{"formula": "α-quartz SiO2", "sg": "P3221", "case": "Fe on Si's site, charge 0, spin 2, about C2 symmetry, nucleus: O with 1 Si at 1.62 Å and 1 Fe at 1.76 Å, 1.76 Å from the atom with the most spin, mean of 2 alike", "xc": "r²SCAN on HSE06 geometries", "CQ(¹⁷O) [MHz]": -4.24, "spin density integrated over the atom's Voronoi cell [electrons]": 0.159}
{"formula": "adsorbed HCOOH on hydroxylated bixbyite-type Y2O3(111), 3.1 bridging OH/nm²", "case": "coverage 0.52 per nm², reacted: split into CHO2 (on Y) and H (on O), 1 O-H bond opened", "xc": "r²SCAN+rVV10", "remark": "not checked against measurements; other products may be lower", "adsorption energy with surface reaction, referenced to the gas-phase molecule (exothermic negative) [eV]": -2.77}
{"formula": "InGaZnO4 with an amorphous structure", "case": "O atom (bonded to 1 In, 2 Ga and 1 Zn; 2.49 Å from the defect) at an O vacancy holding one H (charge -1; as H on metal; the missing O was bonded to 2 Ga and 1 Zn; nearest metals In at 2.0 Å, In at 2.1 Å, In at 2.4 Å, Ga at 2.8 Å and Ga at 3.5 Å)", "xc": "DFT-r2SCAN", "remark": "not checked against measurements; a learned potential made the glass; it may ionize in a larger cell; metals trap two of the electrons, and in HSE06 such forms are almost never as stable as charge +1; without the cell's charged background, about 0.2 eV higher per unit of positive charge; with the core hole its sign may differ", "O 1s XPS binding energy shift (initial-state approximation) referenced to the mean of all O sites in the defect-free film [eV]": -0.25, "defect-induced initial-state shift in the O 1s binding energy of the same atom [eV]": -0.58}
{"formula": "non-crystalline In–Ga–Zn oxide with [In]:[Ga]:[Zn] = 3:1:2", "case": "O atom (bonded to 3 In and 1 Zn at 2.10 to 2.49 Å), quenched, defect-free, sample ID 3", "xc": "r²SCAN with semicore states", "remark": "such values missed their lab check; a learned potential made the glass", "NQCC C_Q for ¹⁷O [MHz]": 3.80}
{"formula": "gas-phase dissociation ZnMe(NSi2H6)⁺ → ZnMe + NSi2H6⁺ (rearranged)", "xc": "ωB97M-V//ωB97X-D3(BJ)", "remark": "not checked against measurements", "ΔE_diss(0 K) [eV]": 1.10}
{"formula": "CH3NHCCH2* → CH2CNHCH2* + H* on Ru(0001)", "xc": "optB88-vdW//rev-vdW-DF2", "remark": "the same calculation in rev-vdW-DF2 missed its lab check", "ETS − EIS, with the adsorbed reactant as initial state [eV]": 0.80}
{"formula": "gas-phase dissociation i-C3F7⁻ → CF3CF + CF3⁻", "case": "parent molecule: heptafluoroisopropyl radical", "xc": "ωB97M-V//ωB97X-D3(BJ)", "remark": "not checked against measurements", "ΔE_diss(0 K) [eV]": 4.48}
{"formula": "amorphous carbon-doped silicon oxide (SiCOH) with a methyl/Si molar ratio of two thirds (represented by Si27C18O45H54)", "case": "reaction Si-CH3 + HF → Si-F + CH4 of one molecule with one Si-CH3 bond, for the bond that gave the lowest TS in the search", "xc": "r²SCAN on r²SCAN+rVV10 geometries", "remark": "barely checked against measurements; the glass is a bond-switching model; probably about 0.2 eV too low, to judge by coupled cluster on molecules", "E_act with respect to the molecule's most favorable state next to the bond [eV]": 1.73}
{"formula": "B4 ZnO", "case": "defect pair of a N dopant on an O site and a F dopant on an O site, lowest-energy configuration for each charge state", "xc": "DD-r²SCAN", "remark": "not checked against measurements", "relaxation volume (charge state +1, electron reservoir at the VBM) [Å3]": 6.7, "relaxation volume at charge +1, Fermi level at the bottom of the conduction band [Å3]": 9.1, "formation energy shift per percent of tensile biaxial (001) strain, q = +1, at EF = EV [meV/%]": -57, "strain derivative of the defect formation energy for uniaxial stress along [100] (tensile strain positive), charge state +1, EF at the VBM, minimum over defect orientations [meV/%]": -31, "strain coefficient of the formation energy (tension positive) for uniaxial loading along [100] with free lateral relaxation, most positive over orientations, charge +1, Fermi level at EV [meV/%]": 15}
{"formula": "hydroxylated (-111) surface of monoclinic HfO2 with 2.3 terminal and 2.3 bridging OH groups per nm²", "case": "surface O atom (bonded to Hf, and to Mo of the adsorbate; accepting an H bond from O; 0.1 Å above the adsorbate-free surface's top heavy atom) beside the adsorbed product of the step O-H* + MoO2Cl2 → O-MoO2Cl* + HCl, at a coverage of 0.76/nm²", "xc": "r²SCAN ΔSCF on r²SCAN+rVV10 geometries", "remark": "its lab check passed, but had no case like this; the product may have lower forms", "BE(O 1s) relative to E_vac of the surface prior to adsorption (single-line experimental calibration) [eV]": 536.30, "O 1s chemical shift referenced to the substrate's own O 1s line [eV]": 1.10, "initial-state O 1s chemical shift referenced to the substrate signal [eV]": 1.32, "final-state (screening) contribution to the O 1s binding energy shift from the substrate line [eV]": -0.22}
{"formula": "TaF5* + Al* → TaF4* + AlF* on Al-terminated Al3Ta(110)", "xc": "RPBE//rev-vdW-DF2", "energy barrier measured from the isolated adsorbed reactants [eV]": 0.54}
{"formula": "gaseous Si(NMe2)2", "case": "name: bis(dimethylamido)silicon", "xc": "binary-encounter-Bethe (BEB) theory on Hartree-Fock orbitals with an ωB97M-V threshold", "remark": "not checked against measurements", "electron-impact total ionization cross section (TICS) at 50 eV [Å²]": 17.8, "electron-impact total ionization cross section (TICS) at 70 eV [Å²]": 18.7, "electron-impact total ionization cross section (TICS) at 100 eV [Å²]": 18.1, "electron-impact total ionization cross section (TICS) at 200 eV [Å²]": 14.3, "electron-impact total ionization cross section (TICS) at 500 eV [Å²]": 8.30, "electron-impact total ionization cross section (TICS) at 1000 eV [Å²]": 5.01}
{"formula": "an extra N atom in amorphous MoN", "case": "in one cell, at the most stable site, with nearby atoms Mo 1.99, Mo 2.12, Mo 2.18, Mo 2.21, Mo 2.26 Å away, without zero-point energy", "xc": "PBEsol on rescaled r²SCAN geometries", "remark": "not checked against measurements; a learned potential made the glass", "solution energy per atom at the most stable site relative to N2 gas [eV]": -1.17}
{"formula": "adsorbate-free Rh (111) facet", "case": "W atom (in C5O5W; bonded to 5 C and O, and to 3 Rh of the surface) of the adsorbed product of the step W(CO)5* → W(CO)4* + CO* (earlier: W(CO)6 dissociates at its bond to CO), at a coverage of 1.01/nm²", "xc": "PBEsol ΔSCF on r²SCAN+rVV10 geometries", "remark": "its lab check passed, but had no case like this; its calibration, in a metal, may not carry over; the product may have lower forms; less sure for a transition metal in a compound", "EB(W 4f7/2) (EF = 0, calibrated to one experimental line) [eV]": 31.16}
{"formula": "the asymmetric 45.0° grain boundary (4 -4 1)/(-1 -14 10) (Σ99) in L12 Al3Sc", "xc": "DFT-PBEsol", "remark": "not checked against measurements", "γGB [J/m²]": 1.2}
{"formula": "aqueous-phase [ZnCl2(H2O)2]", "case": "tetrahedral configuration, multiplicity 1", "xc": "ωB97M-V/SMD//B3LYP-D4 with no outer waters", "Zn IAO atomic charge [e]": 1.47, "average Cl ligand charge (IAO) [e]": -0.81, "IAO charge per coordinated H2O (avg.) [e]": 0.07, "maximum hydrogen IAO charge [e]": 0.441}
{"formula": "bond-breaking step that turns adsorbed HCN into adsorbed CN plus hydrogen adatom on Co/Si-terminated CoSi2(110)", "xc": "r²SCAN+rVV10//rev-vdW-DF2", "remark": "the same calculation in rev-vdW-DF2 missed its lab check", "ETS − EIS, with the adsorbed reactant as initial state [eV]": 1.09, "transition-state energy referenced to the vapour-phase reactant [eV]": -0.66}
{"formula": "one added water molecule (whole or as two hydroxyls) in amorphous In-Zn oxide (In:Zn = 1:5)", "case": "averaged over sites neighbouring voids", "xc": "HISS", "remark": "a learned potential made the glass; not checked against measurements, and a related check on crystals missed", "energy difference ΔE (two hydroxyls minus intact molecule) [eV]": -1.01}
{"formula": "Cl interstitial in amorphous In-Zn-O (In:Zn = 5:1)", "case": "at a site where it rests at charge -1 as a chloride ion, with Cl bonded to In at 2.48 Å, Zn at 2.78 Å, In at 2.83 Å, Fermi level at the conduction band minimum, against ½Cl2", "xc": "DFT-HSE06", "remark": "a learned potential made the glass; not checked against measurements; one site in one model", "defect formation energy E^f[X^q] for q = -1 [eV]": -1.09}
{"formula": "beta-Si3N4", "sg": "P6_3/m", "case": "Si interstitial, charge +2, atom: N with 4 Si at 1.79 to 2.06 Å, 2.1 Å from the defect", "xc": "HSE06 ΔSCF on r²SCAN geometries", "remark": "such values missed their lab check", "N 1s BE shift referenced to the same crystallographic site in the pristine host [eV]": 2.08, "N 1s core-level binding energy shift relative to the average over N sites in the perfect crystal [eV]": 2.18}
{"formula": "hydrogen-terminated Ge(111) surface", "case": "reaction SiH2Cl2(g) + H* → SiHCl2* + H2(g) (exchange with a surface group; the two bonds swap partners) at a surface Ge atom, periodic surface cell, 1.25 nm²", "xc": "r²SCAN+rVV10", "remark": "not checked against measurements", "activation barrier from the adsorbed state [eV]": 2.18, "apparent barrier referenced to separated reactants [eV]": 1.97, "ΔE‡_rev (adsorbed products) [eV]": 2.39, "energetic span δE, max(Ej − Ei) with state j after state i, desorption included [eV]": 2.18}
{"formula": "amorphous In-Ga-Zn oxide (In:Ga:Zn = 2:1:2)", "case": "O atom (neighbours Ga at 1.84 Å (which has 3 O), In at 2.12 Å (4 O), In at 2.23 Å (6 O); 3.05 Å from the defect) at an O vacancy (charge +1; the missing O was bonded to 2 In, 1 Ga and 1 Zn; nearest metals Ga at 1.8 Å, Zn at 1.9 Å, In at 2.7 Å, In at 2.7 Å and Zn at 3.3 Å)", "xc": "HSE06 on r²SCAN geometries", "remark": "a learned potential made the glass; this form is never the stable one in HSE06", "s contribution to the local spin moment in the PAW sphere [electrons]": 0.005, "p-electron spin moment of the atom within its PAW sphere [electrons]": 0.054}
{"formula": "gaseous B(vinyl)2", "case": "name: divinylboron", "xc": "ωB97M-V without VV10//ωB97X-D3(BJ)", "electric dipole moment [D]": 0.01}
{"formula": "tetragonal (P42/nmc) HfO2 with uncompensated O vacancies on 3.12% of the O sites", "case": "Hf32O62 supercell in its lowest-energy orientation, clamped to the -2% biaxially strained (001) plane of the polar phase", "xc": "DFT-PBEsol", "remark": "the same calculation in r2SCAN+rVV10 missed its lab check; functionals disagree widely", "direction-averaged clamped-strain static permittivity": 79.0, "total (electronic + ionic) out-of-plane dielectric constant at fixed strain, with the fourfold axis normal to the film": 18.3, "lowest eigenvalue of the clamped static dielectric tensor": 18.3, "second-largest principal static permittivity at constant strain": 86.3, "largest eigenvalue of the static dielectric tensor at fixed strain": 132.4}